Q: What does hybrid DFT (HSE06) give for Sc_S defect in a free-standing 2H-MoS2 monolayer (remark: such sites, shapes and spins missed their lab check)?
A: The minimum Sc–Mo distance for defect charge -1 is 2.74 Å and the QB(Sc) at q = -1 is 1.45 e.